Calculated properties

Crystal	Symmetry	Case	Method	Remark	Result	expt.
CuAu2Te4	C2/m, no. 12	neutral vacancy on the Cu sublattice (VCu), 28-atom simulation cell, with respect to the elemental phases	PBEsol	-	formation energy -0.33 eV	-
WNbVCrC3	Pm, no. 6	-	r²SCAN	-	density of states within about 0.4 eV of the Fermi level 0.587 states/eV per atom	-
kyanite (Al2SiO5)	P-1	-	PBEsol	-	formation energy -3.01 eV/atom	formation enthalpy -2581.1 kJ/mol (kyanite, 298.15 K)
Ti2Rh	I4/mmm	-	HSE06	-	calculated band gap 0.00 eV	Ti2Rh (phase not stated): band gap 0 eV (a metal, no gap)
Y4RuPt3	P4/mmm, no. 123	-	vdW-DF2	-	density of states within about 0.4 eV of the Fermi level 0.466 states/eV per atom	-
SrMgZn2Ge2	P-3m1	(11-20) surface, 6.4 Å film	PBEsol	-	density of states within about 0.2 eV of the Fermi level 0.537 states/eV per atom	-
MgHgO2	C2/c	(001) surface, 8.0 Å film	HSE06	-	ionization energy 6.56 eV	-
CaPd4P2(001) slab	P42/mnm, no. 136	film thickness 5.5 Å	HISS	-	calculated band gap 0.00 eV	-
Nb2AlC MAX phase	-	Ca-on-Nb substitution (CaNb), 1 out of 16	HSE06	-	density of states within about 0.4 eV of the Fermi level 0.282 states/eV per atom	-
Co4Ga3Al(110) slab	P4/mmm, no. 123	film thickness 8.0 Å	LDA	-	density of states within about 0.2 eV of the Fermi level 0.794 states/eV per atom	-
Ta2MoCrN4	P-6m2	(11-20) surface, 7.1 Å film	r²SCAN+rVV10	-	density of states within about 0.2 eV of the Fermi level 0.592 states/eV per atom	-
Y4Ni3PdAs4	Pmm2	-	PBEsol	-	formation energy -1.13 eV/atom	-
Ba2Pt2InPbGe4	P4mm, no. 99	-	HSEsol	-	density of states within about 0.4 eV of the Fermi level 0.277 states/eV per atom	-
W2SeTe3	P21/m, no. 11	nanosheet, 2 ML	HSE06	-	calculated smallest direct gap 1.475 eV	-
Hf3NiSi3	C2/m, no. 12	Zn-on-Ni substitution (ZnNi), 1 out of 6	SevenNet-l3i5 (machine-learned potential)	-	substitution energy 1.57 eV	-
Sc3Ru2In3	P31m, no. 157	neutral native In interstitial (In_i), 24-atom simulation cell, with respect to the elemental phases	PBEsol	-	formation energy 1.67 eV	-
HfPt3Pd4(010) slab	Immm, no. 71	film thickness 6.0 Å	TM	doubtful: it includes the strain energy of another functional's geometry	surface energy 2.43 J/m2	-
YRh4Ga2Al	R-3m	-	MACE-MPA-0 (machine-learned potential)	-	shear modulus (Hill average) 51.72 GPa; Young's modulus (Hill average) 139.9 GPa; elastic constant C11 248.0 GPa; elastic constant C12 129.2 GPa; elastic constant C13 125.9 GPa; elastic constant C33 184.2 GPa	-
stannite-type Cu2HgSnSe4	-	Pd-on-Sn substitution (PdSn), 1 out of 5	mBEEF	-	calculated gap between filled and empty levels 0.000 eV	-
CrSbSe	P213	(001) surface, 12.6 Å film	HSE06	-	electron affinity 4.59 eV	-
Mg4RhNi	P4/mmm	(110) surface, 6.6 Å film	TM	doubtful: it includes the strain energy of another functional's geometry	surface energy 1.49 J/m2	-
Zr2Zn3(100) slab	Fdd2, no. 43	film thickness 6.9 Å	r²SCAN+SOC	doubtful: it includes the strain energy of another functional's geometry	surface energy 1.80 J/m2	-
YPt3As(100) slab	I4mm, no. 107	film thickness 10.0 Å	LDA	doubtful: it includes the strain energy of another functional's geometry	surface energy 1.68 J/m2	-
ZrNb2Si2C5	P3m1, no. 156	P-on-Si substitution (PSi) (site 2 of 2), 1 out of 8	OFR2	doubtful: it includes the strain energy of another functional's geometry	substitution energy 1.13 eV	-